[HSEsol] ZnBaOSe (Cmcm): computed Eg^dir = 2.99 eV, density = 6.12 g/cm³, decomposition energy ΔEd (compound minus competing phases) = 23 meV atom⁻¹
[r2SCAN] RuCo (Pmma): enthalpy of formation = 0.18 eV/atom
[r2SCAN] Ti5Os (C2/m), (20-1) surface: surface energy γ = 2.23 J m-2
[HSE06] Bi₃O₂S₃ (C2/m): computed Eg^dir = 0.92 eV
[r²SCAN+rVV10] ordered YTe₀.₅S₀.₅ (R3m), (101̄4) face: surface energy γ = 1.06 J m-2
[G₀W₀@r²SCAN (with r²SCAN's spin-orbit coupling added)] Tl4SiS4 (Cc): computed Eg^dir (G0W0+SOC) = 3.25 eV, computed energy difference between the lowest direct and fundamental quasiparticle gaps (G₀W₀ including spin–orbit coupling) = 0.33 eV
[r²SCAN+rVV10] InSbTe₃ (R3m): MFP below which phonons contribute 50% of κ_lat at 300 K (r²SCAN, BTE) = 10.1 nm, directionally averaged lattice thermal conductivity κl at 300 K for a monoisotopic composition (Peierls–Boltzmann equation, r2SCAN) = 0.76 W/m·K, 4-phonon to total scattering rate ratio for heat-carrying modes (phonon BTE, r2SCAN, 300 K) = 11.9 %, max. principal κL (300 K, BTE, r2SCAN) = 0.98 W/m·K
[Boltzmann equation in r²SCAN+rVV10] chalcopyrite ZnSnAs2 (I-42d): wave-like tunneling fraction of the lattice thermal conductivity at 300 K from the Boltzmann transport equation with r2SCAN = 1.18 %, max/min LTC anisotropy at 300 K (DFT-r2SCAN + BTE) = 1.05, smallest principal value of the lattice thermal conductivity tensor at 300 K from the Boltzmann transport equation with r²SCAN = 17.77 W/m·K, ⟨Γ/ω⟩ (phonon BTE, r2SCAN, 300 K) = 1.13 %, direction-averaged lattice contribution to the thermal conductivity at 300 K from Boltzmann transport theory at the r2SCAN level = 18.08 W/m·K; vs expt.: thermal conductivity 15 W/(m K) (chalcopyrite, 300 K)
[r²SCAN+D4] bismuth diselenide (C2/m): κL along a at 300 K (BTE, r2SCAN) = 1.12 W/m·K, component of the lattice thermal conductivity tensor along b at 300 K (DFT-r2SCAN, BTE) = 2.06 W/m·K, κL along c at 300 K (r2SCAN-BTE) = 0.78 W/m·K, 4-phonon to total scattering rate ratio for heat-carrying modes (phonon BTE, r2SCAN, 300 K) = 11.5 %, MFP below which phonons contribute 50% of κ_lat at 300 K (r²SCAN, BTE) = 16.2 nm, directionally averaged lattice thermal conductivity κl at 300 K for a monoisotopic composition (Peierls–Boltzmann equation, r2SCAN) = 1.23 W/m·K
[r²SCAN, of the electrons alone, at long wavelengths] olivine-type calcium orthogermanate: optical anisotropy Δn = 0.048, refraction index = 1.735
[r2SCAN] zinc-blende ZnSe (F-43m): static εr = 9.5; vs expt.: static permittivity 9.1 (cubic, 300 K)
[r²SCAN+rVV10] ZnGeAsP (I2₁2₁2₁): enthalpy of formation = -0.24 eV/atom
[r²SCANh] TlKBr₄ (Pnna): computed Eg^dir = 2.90 eV, computed band gap in the presence of spin-orbit coupling = 2.78 eV, density = 4.23 g/cm³, decomposition energy ΔEd (compound minus competing phases) = -37 meV atom⁻¹
[r²SCAN+DMFT at 600 K with no U on the anions] CaMnSe2 (P-4m2): DMFT absorption onset (α = 5 μm⁻¹) in the insulating state = 3.0 eV, DMFT-calculated solar absorptivity at a film thickness of 200 nm = 11.8 %, optical absorption coefficient α at λ = 633 nm (DMFT) = 0.0 per μm, reflectance at a wavelength of 633 nm from dynamical mean-field theory = 15 %, energy gap of the paramagnetic state in the DFT+DMFT calculation of optical properties = 2.3 eV
[r2SCAN] Cu₄Ba₃As₄ (C2/m), (601) face: work function φ = 3.20 eV
[r2SCAN] AuBaSi (P6̄m2), (101̄1) face: surface energy γ = 0.63 J m-2
[r²SCAN+rVV10] Cd₅Na₃ (I4̄m2): density = 5.87 g/cm³, decomposition energy ΔEd (compound minus competing phases) = 53 meV atom⁻¹, energy of cohesion = 1.31 eV/atom, DOS at the Fermi level = 0.24 per eV per atom
[HSE06] InLaO (Cmcm): density = 6.24 g/cm³, decomposition energy ΔEd (compound minus competing phases) = 111 meV atom⁻¹
[Meep, on r²SCAN+rVV10] Sc₄LiGeTe₄ (I4/m): wire grid polarizer contrast ratio at 365 nm = 23.0 dB, wire-grid polarizer transmittance at 365 nm = 67 %
[r2SCAN] RuTa (P4/mmm): rigidity modulus = 81 GPa, elastic modulus = 220 GPa; vs expt.: Young's modulus 250 GPa (L1_0)
[Boltzmann equation in PET-MAD, on a structure that the potential relaxed and DFT didn't, with Y's mass set to 178.5] Y₂CO₂N₂ (P3̄m1), temperature: 300, mass of: Y, mass: 178.5: direction-averaged lattice thermal conductivity κ_lat at 300 K from the phonon BTE with a machine learning potential and one element's atomic mass altered = 8.77 W/m·K, phonon thermal conductivity κph in the best heat-conducting direction at 300 K with the mass of one atomic species altered (Boltzmann transport, machine learning interatomic potential) = 9.91 W/m·K, lattice thermal conductivity along the least conductive direction at 300 K (BTE, machine-learned potential, atomic mass of one element changed) = 6.49 W/m·K, lattice thermal conductivity anisotropy ratio κ_max/κ_min at 300 K (BTE, machine-learned potential, one element's mass changed) = 1.53, average κL at 300 K without isotope scattering (MLIP, BTE, one element's mass altered) = 8.79 W/m·K, average fractional linewidth Γ/ω at T = 300 K from the ML-potential phonon BTE with a fictitious mass for one atomic species = 2.08 %
[r²SCAN+rVV10] Sr₂AsCl (R3̄m): κL along a at 300 K (BTE, r2SCAN) = 2.08 W/m·K, component of the lattice thermal conductivity tensor along b at 300 K (DFT-r2SCAN, BTE) = 2.08 W/m·K, κL along c at 300 K (r2SCAN-BTE) = 1.21 W/m·K, MFP below which phonons contribute 50% of κ_lat at 300 K (r²SCAN, BTE) = 8.0 nm, directionally averaged lattice thermal conductivity κl at 300 K for a monoisotopic composition (Peierls–Boltzmann equation, r2SCAN) = 1.80 W/m·K, 4-phonon to total scattering rate ratio for heat-carrying modes (phonon BTE, r2SCAN, 300 K) = 20.7 %
[Boltzmann equation in r²SCAN, with Ge's mass set to 47.9] TiGeO₄ (P4̄2₁m), temperature: 300, mass of: Ge, mass: 47.9: off-diagonal share of the phonon thermal conductivity at 300 K from r2SCAN Boltzmann transport with one atomic species assigned a different mass = 10.61 %, four-phonon contribution to the total scattering rate of heat-carrying phonons at 300 K with one element's mass modified (BTE, r2SCAN) = 13.8 %, Λ50 at 300 K (phonon BTE, r2SCAN, mass of one element changed) = 9.2 nm, κph,a (300 K, r2SCAN BTE, modified mass for one atomic species) = 8.82 W/m·K, κL along b at 300 K (r2SCAN, phonon BTE, modified mass for one element) = 8.82 W/m·K, lattice thermal conductivity along the c axis at 300 K (BTE, r2SCAN, one element's mass modified) = 8.72 W/m·K
[r2SCAN] ordered BeGe₀.₅Si₀.₅As₂ (I4̄): max. principal κL (300 K, BTE, r2SCAN) = 59.26 W/m·K, r2SCAN gain in phonon thermal conductivity at 300 K with all elements monoisotopic = 5.4 %
[HSE06] Ca2Y2O5 (Cmce), temperature: 300: lattice thermal conductivity along the most conductive direction at 300 K from the Boltzmann transport equation with HSE06 = 3.26 W/m·K, κL,avg (300 K, isotopically pure, BTE, HSE06) = 3.06 W/m·K, 4ph share of the total scattering rate of heat-carrying phonons at 300 K (HSE06 phonon BTE) = 11.4 %, κ-weighted median phonon MFP (HSE06, BTE, 300 K) = 9.8 nm, lattice thermal conductivity κa at 300 K (Boltzmann transport, HSE06 hybrid functional) = 3.23 W/m·K, b-axis lattice thermal conductivity at 300 K (HSE06, phonon BTE) = 2.67 W/m·K
[r²SCAN+rVV10] calcium gallate (P2₁), (100) face (remark: perhaps lowered by a distortion): surface energy γ = 1.47 J m-2
[r2SCAN] Sn₆Mn₆Sc (P6/mmm), (101̄1) face: surface energy γ = 0.95 J m-2
[r2SCAN] YPd4 (Imma): volume per atom = 17.0 Å³/atom
[HSE06] Al₂C₃N₆ (R3̄c): magnetic moment per atom = 0.00 Bohr magnetons per atom
[r2SCAN] Ba4Nb2O9 (P321): volume per atom = 17.3 Å³/atom
[HSE06] γ-tristrontium tungstate: enthalpy of formation = -2.78 eV/atom
[r2SCAN] face-centered cubic palladium: bulk modulus K = 184 GPa; vs expt.: bulk modulus 180.8 GPa (fcc)